W3Mo2Ge4Si6 (space group I4mm), As substituting for Ge (site 1 of 4), 12.5% As | PBE | lattice constant a: 3.273 Å | lattice constant c: 40.33 Å | mean distance from the doped site to its 10 nearest neighbours: 2.742 Å | change in volume per atom: 0.309 %
Br5ClCs2Sn (space group I4mm, #107) | LDA (remark: doubtful) | hole mass (harmonic mean over directions): 0.928 m_e